DFT results

formula & case & method & remark & out-of-plane dipole moment per unit area P_2D (positive upward) [pC/m] & V(top vacuum) − V(bottom vacuum) [V] \\
\hline
α-In$_{2}$Se$_{3}$-type AlGaSSe$_{2}$ monolayer, atomic planes Se/Al/S/Ga/Se from bottom to top & relaxed from a polar start, fourfold metal below and sixfold above & HSE06 on r2SCAN+rVV10 geometries & not checked against measurements; the polar form has no barrier to reversal; another form is lower than the polar one & -12.99 & -1.467 \\